First-principles data

| compound | method | heat of fusion per volume of the cold crystal [kJ/cm³] |
|---|---|---|
| B2 HgMg | PET-MAD corrected by r2SCAN | 0.76 |